Computed values

Within AM05, Ba10P5ClBr4 (R-3m) is found to have a harmonic mean of the directional hole effective masses of 1.771 m_e.
Within GGA-PBE, Mo5RuAl2 (P-4m2) (remark: doubtful) is found to have a DOS near E_F (about ±0.2 eV) of 0.590 states/eV per atom.